First-principles data

Q: What does rev-vdW-DF2 give for V substituting for W in WMoTe4 [P-6m2] (1 in 4)?
A: The lattice constant a is 3.545 Å, the lattice constant c is 13.96 Å, the mean distance from the doped site to its 6 nearest neighbours is 2.691 Å and the change in volume per atom is -0.412 %.

Task: estimate the DFT (r2SCAN) result for triclinic Hg₂ZnTe₃ [P1, triclinic].
Answer: lattice constant a 4.528 Å, lattice constant b 7.870 Å and lattice constant c 11.99 Å